DFT results

crystal & space group & system & theory & remark & ¹¹⁹Sn isotropic hyperfine parameter [MHz] & axial hyperfine parameter b(¹¹⁹Sn) in A∥ = a + 2b [MHz] \\
\hline
rutile tin dioxide & P4_2/mnm, tetragonal & V_O defect, charge +1, spin 1/2, about C2v symmetry, nucleus: Sn with 5 O at 2.01 to 2.06 Å, with the most spin, mean of 2 alike & PBEsol on HSE06 geometries & the isotropic part lacks core polarization & -2396 & -48.7 \\